Computed values

* MoS2, sheet, -0.5% uniaxial strain along a shortest lattice vector: DFT-PBE EA 4.21 eV
* lithium aluminum iodide, 2D form: AM05 EA 4.00 eV
* indium(II) sulfide, 2D form, -1% in-plane biaxial strain: DFT (LDA) EA 3.98 eV
* GeSb2Te4, sheet, -1% uniaxial strain along a shortest lattice vector: RPBE EA 3.77 eV
* As6SSe4Te4, sheet, on the lattice of Sb6SSe4Te4: PBEsol0 (remark: doubtful: a control may not isolate what it is meant to, or may not be quite as described) EA 4.11 eV
* MgSnS2, 2D form: DFT-HSE06 (remark: doubtful) EA 4.45 eV
* ScAsSe2Te, 2D form: DFT-PBE (remark: doubtful) EA 5.03 eV
* HfSn2S5Se, 2D form, +1.2% in-plane biaxial strain: PBE0@PBE EA 4.98 eV
* CdF2, sheet, +1.6% uniaxial strain along a shortest lattice vector: DFT-r2SCAN EA 4.55 eV
* Na2H6SnS6, 2D form: DFT-r2SCAN EA 2.74 eV
* ordered WS0.5Se1.5, 2D form, +2% in-plane uniaxial strain perpendicular to the shortest lattice vector: DFT-PBEsol (remark: doubtful) EA 3.62 eV
* SnCdSSe, sheet, -0.8% biaxial strain in its plane: DFT-HSE06 (remark: doubtful) EA 3.34 eV